At the optB88-vdW on rev-vdW-DF2 geometries level, an ordered monolayer of the phosphonic acid C11H25O4P (R-PO(OH)2 → RPO3H* + H*, R = 11-hydroxyundecyl, H* on a surface anion) on pristine (101) face of TiO2 in the anatase structure (remark: this kind of calculation missed its lab check; at one density or more, protons moved, so the layer isn't quite the equation's product) shows a most favourable monolayer density in terms of energy per molecule (of 2.58, 3.45 and 5.17) of 2.58 molecules/nm².
According to r2SCAN ΔSCF on HSE06 geometries, a Hf atom (bonded to 6 O at 1.94 to 2.49 Å; 3.0 Å from the defect's centre; 0.6 Å into the amorphous HfO2 from the interface) at an O vacancy with added 2 H (charge +4; 2.1 Å into the amorphous In2O3 from the interface) in a stack of all-amorphous HfO2-on-In2O3 stack (remark: atoms' shifts narrowly missed their lab check; one small model of the interface; the passivant doesn't stay bonded at the defect; the frozen core made Hf's shifts 21% too large in test molecules) has a Hf 4f chemical shift relative to the same atom in the absence of the defect of 0.97 eV.
According to HSE06 hybrid DFT, N at the O position in baddeleyite-type hafnia (on the O site with 3 Hf neighbours at a mean 2.08 Å, net spin 1 μB at charge +2 and 0 μB at charge +1, in a metastable form at charge +2) (remark: one charge is never the lowest (negative U)) has an ε(2+/+) − Ev of 1.58 eV and an Ec − ε(2+/+) of 4.14 eV.
According to rev-vdW-DF2, Ni3C (R-3c) (remark: not checked against measurements) has a ΔHf(298 K), harmonic approximation of 0.026 eV atom⁻¹.
According to transition-state theory on rev-vdW-DF2//r2SCAN+rVV10, the reaction SiMe2(C2H4CF3)(NMe2) → C7H15F3NSi* + H* (by C-H scission; SiMe2(C2H4CF3)(NMe2) = (dimethylamino)dimethyl(3,3,3-trifluoropropyl)silane) on pristine Cu(111) (0.88 nm² cell, gas at 10 Pa) (remark: this method missed its lab check on sticking probabilities; assumes that the H is carried off; crowded by its periodic images) has a log10 of the net rate per site in s⁻¹ at 150 °C, for this reaction in the absence of competing ones of -2.2, a log10 of the net rate per site in s⁻¹ at 250 °C, for this reaction in the absence of competing ones of -2.2, a log10 of the net rate per site in s⁻¹ at 350 °C, for this reaction in the absence of competing ones of -2.1 and a log10 of the net rate per site in s⁻¹ at 450 °C, for this reaction in the absence of competing ones of -2.0.
At the ωB97M-V/SMD//B3LYP-D4 with no outer waters and a literature proton hydration energy level, the reduction half-reaction [Fe(C3H2O4)(H2O)4]⁺ + e⁻ → [Fe(C3H2O4)(H2O)4] in water (ligand, in any protonation state: malonate) (remark: this method missed its lab check; the method's mean absolute error on like measurements is 0.49 V) shows a standard-state reduction potential referenced to SHE of 1.07 V.
According to HSE06 hybrid DFT, Ge on Si's site next to interstitial H in alpha-quartz SiO2 (P3221) (charge 0, spin 1/2, about C1 symmetry, nucleus: Ge with 3 O at 1.74 to 1.80 Å, part of the defect and with the most spin) (remark: this charge is never the stable one; the isotropic part lacks core polarization) has a ⁷³Ge A-tensor principal component with the smallest absolute value of -706 MHz, a germanium-73 hyperfine tensor eigenvalue with the middle absolute value of -706 MHz and a principal component of A(⁷³Ge) with the largest absolute value of -771 MHz.
According to RPBE ΔSCF on r2SCAN+rVV10 geometries, a Cl atom (in CH3AlCl; bonded to Al, and to Ni of the surface) of reacted AlMe2Cl (split into CH3AlCl (on Ni and Si) and CH3 (on Si)) on clean NiSi(010) (Pnma setting, b the shortest axis) (coverage 0.89 per nm²) (remark: not checked against measurements; the thin slab distorts; the surface is metastable, as it has a lower form; other products may be lower) has a core-level Cl 2p3/2 binding-energy shift (relative to Cl bonded to Al in gaseous AlMe2Cl, after adding the adsorbate-free surface's work function) of -1.89 eV.
According to HSE06+rVV10 on r2SCAN+rVV10 geometries, one Ca atom on free-standing pristine monolayer GaSe (where it lands, in a periodic sheet of 64 atoms) has a HOMO level, with the atom-side vacuum level as zero of -4.63 eV and a lowest unoccupied eigenvalue aligned to the electrostatic vacuum potential on the atom's side of -2.65 eV.
At the transition-state theory on r2SCAN+rVV10 level, the reaction Ru(C6H6)(chd) → Ru(C6H6)* + chd (Ru(C6H6)(chd) = (benzene)(1,3-cyclohexadiene)ruthenium) on H/Si(100)-(2×1) at one H per dimer atom (1.18 nm² cell, gas at 10 Pa) (remark: this method missed its lab check on sticking probabilities; a lower path may exist; from a constrained structure, not a true saddle; the products lie above the transition state; with estimated vibrations) shows an Arrhenius Ea of the reaction from the adsorbed state at 250 °C of 1.56 eV, a log10 of the attempt frequency for reaction from the adsorbed state in s⁻¹ at 250 °C of 12.7, a log10(k/s⁻¹) from the adsorbed state at 250 °C of -2.3 and a log10 γ (γ = reaction probability per collision) at 250 °C of -15.1.
According to r2SCAN on r2SCAN+rVV10 geometries, a free-standing Hf0.5Zr0.5O2 slab (parent phase: polar orthorhombic Pca21, orientation: (001), cation layers: 8) (polar axis c, Hf and Zr in alternate planes, with 2 H2O taken up on each face and 1 × (H⁺ taken off on the positive face and H⁺ added on the negative face) per 26 Å² cell) (remark: not checked against measurements; sensitive to the arrangement of H) has a vacuum-level shift on going from the negatively to the positively polarised face of 0.70 eV.
At the CCSD(T)//ωB97X-D3(BJ) level, the gas-phase dimer dissociation [LiF]2 → 2 LiF (remark: not checked against measurements) shows a bond dissociation energy (BDE) at 0 K of 2.61 eV.
According to HSE06 on r2SCAN+rVV10 geometries, a 3-layer stack of WSi2N4 in AbBcBbA BcCaCcB AbBcBbA stacking (sites lettered from the bottom, anions in capitals) (remark: not checked against measurements) has a mean on-site electrostatic potential of layer 2 with respect to that of layer 1 (layers labeled from the bottom) of 128.4 mV and a mean on-site electrostatic potential of layer 3 with respect to that of layer 2 (layers labeled from the bottom) of -128.4 mV.
At the ωB97X-D3(BJ) level, the product complex of the gas-phase ligand exchange Ni(CH2CHCH2)Cp + Si2H6 → NiHCp + CH2CHCH2SiH2SiH3 (singlet) shows a ΔS with respect to the free reactants at 298 K and 1 bar of -159.0 J/(mol K), a r_Ni–Si (extra reactant–reactant bond) of 2.21 Å, a r_C–Si (extra reactant–reactant bond) of 2.97 Å, a Mayer bond order (MBO) of the additional C–Si bond linking the reactants of 0.14 and a net charge of the first reactant fragment from Hirshfeld population analysis of -0.03 e.
At the DFT (PBEsol) level, interstitial O at the coincidence interface of NiAl(110) with Ru(0001) (one solute atom per 0.93 nm², matched at 8:15 surface cells, rotated by 30°, Ru strained by -0.2% and -2.2%) (remark: not checked against measurements; an idealized interface, with no sites tried inside the Ru) shows a segregation energy for the energetically preferred site, interstitial solute in bulk NiAl as reference (negative = stable segregation) of -0.68 eV.
At the r2SCAN with HSE06 band edges level, Li at an interstitial site in tetragonal magnesium fluoride (in the growth that favours it most, with chemical potentials relative to the elements of -0.59 eV for Li) (remark: a lower state may be missing; not checked against measurements) shows a charge-state +1 formation energy (EF at the VB maximum) of -6.14 eV and a formation energy for EF in the middle of the band gap of -1.40 eV.